Ru substituting for Al at the Σ5 (310)[001] symmetric tilt grain boundary in CsCl-type RuAl, 3.55 solute atoms per nm² | PBEsol + Landauer transport (remark: the same calculation in r2SCAN missed its lab check on pure metals' clean boundaries; may not be converged) | specific resistance added to the clean boundary's 0.14 fΩ m² | specific resistance 2.38 fΩ m² | mean electron reflection probability 75.8 % | Landauer conductance per area 0.3178 ×10¹⁵ S/m²
F-doped Nb(110) (one substitutional dopant, site 2.2 Å below the surface), F relaxes off the site | RPBE on rescaled rev-vdW-DF2 geometries (remark: the same calculation in rev-vdW-DF2 missed its lab check on pure metals) | substitution energy (F taken from gaseous HF minus ½ H2, Nb returned to solid Nb) 2.37 eV | segregation energy (from the like site 4.6 Å deep, negative if this site is favored) 0.20 eV
isolated Ti⁰–Ta⁰ atom pair, lowest electronic state found, spin-unrestricted | scalar-relativistic CCSD(T) (remark: less sure, as one determinant describes the pair poorly; unlike r2SCAN's) | net number of unpaired spins (1.8 Å apart) 1 | net number of unpaired spins (2 Å apart) 1
reaction Ru(dmpd)* + O* → Ru(CH3C(CH)CHC(CH2)CH3)* + OH* on Ru(0001), dmpd: 2,4-dimethylpentadienyl | rev-vdW-DF2 | C-H distance in the transition state (breaking bond) 1.50 Å | H-O distance in the transition state (forming bond) 1.18 Å | magnitude of the transition state's imaginary frequency (rigid slab) 1279 cm-1 | net Bader charge on the adsorbate in the transition state -0.70 e | zero-point correction to the forward barrier -0.12 eV
m-ZrO2, substitutional Rh on the Zr site, net spin 3 μB at charge +2 and 2 μB at charge +1 | r²SCAN (remark: the same atoms are lower as another defect; the host also self-traps holes; such barriers missed their lab check, and real ones can be far lower) | classical capture barrier from the configuration-coordinate curves (hole capture at charge +1) 0.12 eV
aqueous [Ge(HO2)3(OH)3]²⁻, octahedral, singlet, ligand bound by 3 O, protonated at O ×3; ligand, in any protonation state: peroxide | ωB97M-V/SMD//B3LYP-D4 with no outer waters | lowest Wiberg bond order from Ge to the ligand's O 0.47 | highest Wiberg bond order from Ge to the ligand's O 0.53 | lowest Wiberg bond order from Ge to hydroxide 0.56 | highest Wiberg bond order from Ge to hydroxide 0.60
clean anatase-TiO2(101) slab, C atom (in C3H9Si; bonded to 3 H and Si; one of 3 alike) of reacted SiMe3Cl (split into C3H9Si (on O) and Cl (on Ti)), coverage 0.86 per nm² | HSE06 ΔSCF on r2SCAN+rVV10 geometries (remark: not checked against measurements; other products may be lower) | core-level C 1s binding-energy shift (relative to C bonded to 3 H and Si in gaseous SiMe3Cl) -0.80 eV
La2TeI2 (R-3m), r2SCAN structure | r2SCAN + Boltzmann transport with a constant mean free path (remark: not checked against measurements; without dispersion, so weakly bound layers or chains may lie too far apart) | transverse orbital magnetoresistance Δρ/ρ (averaged over three axes, with field times mean free path at 100 T nm) 2.5 % | transverse orbital magnetoresistance Δρ/ρ (averaged over three axes, with field times mean free path at 1000 T nm) 89 % | longitudinal orbital magnetoresistance Δρ/ρ (averaged over three axes, with field times mean free path at 100 T nm) 4.1 % | longitudinal orbital magnetoresistance Δρ/ρ (averaged over three axes, with field times mean free path at 1000 T nm) 110 %
heavily doped SiGe (F-43m) with 3.12% substitution of Ge by P ([P] = 7.3×10²⁰ cm⁻³), ordered alloy, periodic array of neutral dopants, at the undoped r2SCAN lattice, no spin-orbit coupling | HSE06 on r2SCAN geometries (remark: this method missed its lab check) | calculated change in the band gap on doping (between the host-like band edges) -0.018 eV
amorphous InGaZnO4 generated with a cooling rate of 270 K/ps, O atom (bonded to 1 In, 1 Ga and 2 Zn; 3.45 Å from the defect) at an O vacancy holding one H (charge -1; as H on metal; the missing O was bonded to 1 In, 1 Ga and 2 Zn; nearest metals Zn at 1.7 Å, Zn at 1.8 Å, Ga at 1.8 Å, In at 2.6 Å and Zn at 3.3 Å) | HSE06 on r2SCAN geometries (remark: such values missed their lab check; a learned potential made the glass; it may ionize in a larger cell; metals trap two of the electrons, and in HSE06 such forms are almost never as stable as charge +1; the sign means little, as η is near 1) | quadrupole coupling C_Q of ¹⁷O -3.07 MHz
an O vacancy holding two H in amorphous In-Ga-Zn oxide (In:Ga:Zn = 1:3:6), mean over sites | HSE06 (relaxed in HSE06) (remark: a learned potential made the glass; not checked against measurements) | lowest single-hop barrier (charge 0, from two H on metals to one H on metal and a hydroxyl) 1.21 eV | lowest single-hop barrier (charge 0, H moves among the metals) 0.80 eV
V_O + 2 H near the a-SiO2/a-InGaZnO4 interface, 5.6 Å into the amorphous SiO2 from interface 1 | r²SCAN (remark: one site in one model; one charge is only metastable; the same calculation in HSE06 missed its lab check) | transition level above valence band of amorphous InGaZnO4 (+2/0) 2.79 eV
HfF4 on H-terminated Si0.5Ge0.5(100)-(2×1), with one H per dimer atom, coverage 0.82 per nm², intact | r2SCAN+rVV10 (remark: not checked against measurements; one random arrangement of the alloy) | adsorption energy (negative if bound) -0.62 eV
In-Zn-O in the amorphous phase (In:Zn at. ratio 1:2), In atom (neighbours O at 2.11, 2.14, 2.16, 2.20, 2.22 and 2.28 Å; nearest metal Zn at 2.92 Å; 2.82 Å from the defect) at interstitial H (charge 0; as H on metal; nearest metals Zn at 1.7 Å, In at 2.0 Å, Zn at 2.3 Å, In at 2.8 Å and In at 2.9 Å) | LAK on r2SCAN geometries (remark: a learned potential made the glass; the structure isn't a minimum in HSE06; this form is never the stable one in HSE06) | net s spin on the atom (in its PAW sphere) -0.002 electrons | net p spin on the atom (in its PAW sphere) -0.002 electrons | net d spin on the atom (in its PAW sphere) -0.001 electrons
beta-Si3N4, B–vacancy defect pair (B_Si–V_N), charge +1, spin 1/2, on the N site with 3 Si at a mean 1.73 Å, about Cs symmetry, nucleus: Si with 4 N at 1.72 to 1.75 Å, 2.98 Å from the atom with the most spin, mean of 2 alike | r2SCAN on HSE06 geometries (remark: this charge is never the stable one; the isotropic part lacks core polarization) | isotropic ²⁹Si hyperfine coupling a -7.99 MHz | axial ²⁹Si hyperfine coupling b (A∥ = a + 2b) -0.50 MHz
electron-impact ion-pair formation from gas-phase WO2(NH2)2 giving WO(NH2)2⁺ and O⁻ | ωB97M-V//ωB97X-D3(BJ) (remark: not checked against measurements) | thermochemical threshold energy at 0 K 12.74 eV
CF3COOH adsorbed on dehydrated a-SiO2 with strained, exposed Si sites and a free OH density of 1.4 nm⁻², coverage 0.69 per nm², intact | r2SCAN+rVV10 (remark: one small patch, and a learned potential made the glass; the surface is metastable, as it has a lower form; at best metastable, as a reacted form is lower in r2SCAN+rVV10) | shortest bond from adsorbate O to surface Si 1.88 Å | shortest hydrogen bond (O-H···O, from the adsorbate's H to the acceptor) 1.57 Å | largest change in C-O bond length on adsorption -0.066 Å | largest change in O-H bond length on adsorption 0.052 Å | largest change in C-F bond length on adsorption 0.014 Å
isolated S⁰–W⁰ atom pair, lowest electronic state found, relative to the separate atoms | scalar-relativistic r2SCAN (remark: not checked against measurements) | interaction energy (0.25 Å apart) 10916.7 eV | interaction energy (0.3 Å apart) 6951.3 eV | interaction energy (0.35 Å apart) 4648.6 eV | interaction energy (0.4 Å apart) 3222.8 eV | interaction energy (0.45 Å apart) 2275.4 eV | interaction energy (0.5 Å apart) 1631.7 eV
gaseous Ti(vinyl)(OMe)3⁺, doublet, cation of: trimethoxo(vinyl)titanium | ωB97X-D3(BJ) | zero-point energy 4.505 eV
Cu(dmap)2 adsorbed on Al-terminated θ-CuAl2(001) precovered with 15.9 Al per nm², 1.83 nm² cell, dmap: 1-dimethylamino-2-propoxide | rev-vdW-DF2 (remark: an adsorbed state may be short-lived) | longest C-N bond length within the adsorbate 1.48 Å
breakup of surface-bound SiCl3 into surface-bound SiCl2 and Cl fragments on (021)-oriented, Si-terminated C49 TiSi2 (crystal axes chosen so that a < c < b) | r2SCAN+rVV10//rev-vdW-DF2 (remark: not checked against measurements) | reaction energy (each species adsorbed separately) -0.65 eV
NH3-covered Co/Si-terminated CoSi2(110), 1.21 nm² cell | RPBE//rev-vdW-DF2 (remark: not checked against measurements; at best metastable in rev-vdW-DF2; a forced packing, past saturation; the program warned about an electronic state) | mean adsorption energy per adsorbate (negative if bound) (7.4 per nm²) 0.32 eV
polar orthorhombic (Pca21) Hf0.5Zr0.5O2 with Al on 6.25% of the cation sites and compensating vacancies on 1.56% of the O sites, (111) film at +1% biaxial strain, one quasi-random Hf15Zr15Al2O63 cell, uniform polarization reversal with the polar and spacer layers swapping roles | r2SCAN+rVV10 (remark: not checked against measurements; the band's highest image may be no saddle; another path to the same state is lower) | switching barrier 60.9 meV per formula unit
the gas-phase dissociative ionization e⁻ + ZnEt2(NMe3) → ZnEt(NMe3)⁺ + C2H5 + 2 e⁻ | r2SCAN-D4//ωB97X-D3(BJ) (remark: not checked against measurements) | thermochemical threshold energy at 0 K 7.34 eV
Sn(OH)3-NHSn(OH)3 + HF reaction in water (Sn–N cleavage, cluster model of an oxidized Sn nitride surface), 3 further explicit waters, etchant at 1 mol/L, a path on which the metal first binds the new group | ωB97M-V/SMD//B3LYP-D4 (remark: this method missed its lab check; includes the metal's uptake of water; the metal may hold too few waters; forms with a further bridge, which can be much lower, were left out) | Gibbs energy of the reactant complex relative to the separated reactants (25 °C) -85.8 kJ/mol | Gibbs energy of the first transition state relative to the separated reactants (Sn-F forms, Sn-O breaks and H transfer, 25 °C) -70.7 kJ/mol | Gibbs energy of the intermediate relative to the separated reactants (with the bond whole and a new group other than water on the metal, 25 °C) -116.3 kJ/mol | Gibbs energy of the second transition state relative to the separated reactants (Sn-N breaks, 25 °C) -60.6 kJ/mol | Gibbs energy of the product complex relative to the separated reactants (25 °C) -114.9 kJ/mol
α-Al2O3, substitutional Fe on the Al site, charge +1, spin 1, about C1 symmetry, nucleus: Fe with 6 O at 1.84 to 1.92 Å, part of the defect and with the most spin | r2SCAN on HSE06 geometries | net spin on the atom (in its Voronoi cell) 1.840 electrons
a regular Al-O bond near the interface of amorphous Al2O3 on amorphous InGaZn4O7, 1.3 Å into the amorphous Al2O3 from interface 2, total charge 0, reaction: among the atoms of Al-O + HF, a step that breaks Ga-O, In-O, Zn-F, Zn-O, O-Al, O-H, Al-O and Al-O and forms In-O, Zn-O, O-Al, O-H, O-Al, Al-O, Al-F and Al-F | r²SCAN (remark: one path at one site in one model; a more direct path may be much lower; more than one step, with one saddle converged; not checked against measurements) | energy of the transition state relative to the neutral site alone and HF in the gas 1.61 eV
TaAl3 (I4/mmm, no. 139), glide on (112) with slip vector 1/2[11-1], between atomic planes 2.29 Å apart | r²SCAN | slip vector length 5.044 Å
MnP-type PdSi(010) with one adsorbed O atom per cell, 137 Å² surface cell | LAK + Boltzmann transport (remark: the same calculation in r2SCAN missed its lab check on pure metals) | diffuseness 1 - p of electron scattering (share of drift momentum lost, 0 if specular) 0.748 | added resistivity times thickness per surface of a thick film (averaged over current directions) 16.95 μΩ cm nm | added resistivity times thickness per surface of a thick film (current along [100]) 14.05 μΩ cm nm | added resistivity times thickness per surface of a thick film (current along [001]) 19.84 μΩ cm nm | diffuse-scattering cross-section per defect 35.8 Å² | rise in resistivity times thickness over the clean surface's, scaled to one defect per nm² 8.10 μΩ cm nm
the gas-phase dissociative ionization e⁻ + Si(allyl)Cl3 → Si(allyl)Cl2⁺ + Cl + 2 e⁻ | B2GP-PLYP-D3(BJ)//ωB97X-D3(BJ) (remark: not checked against measurements) | thermochemical threshold energy at 0 K 11.72 eV
the reaction Ni(CH3CH(CH3)NC(CH3)NC(CH3)CH3)(iPr-amd)* → Ni(iPr-amd)* + CH3CH(CH3)NC(CH3)NC(CH3)CH3* on Ni-terminated δ-Ni2Si(100) (axes b < a < c), iPr-amd: N,N'-diisopropylacetamidinate | harmonic transition-state theory on RPBE//rev-vdW-DF2 | log10 of the forward rate constant in s⁻¹ (200 °C) 11.9 | log10 of the forward rate constant in s⁻¹ (300 °C) 12.0 | log10 of the forward rate constant in s⁻¹ (400 °C) 12.2 | log10 of the backward rate constant in s⁻¹ (300 °C, per site at unit coverages) -0.4
decomposition of surface-bound CH3N(CH3)CH2C(CH3)(O)O to surface-bound CH3N(CH3)CH2C(CH3)O and oxygen adatom on Cu(111) | r2SCAN+rVV10//rev-vdW-DF2 (remark: not checked against measurements) | reaction energy (each species adsorbed separately) 0.51 eV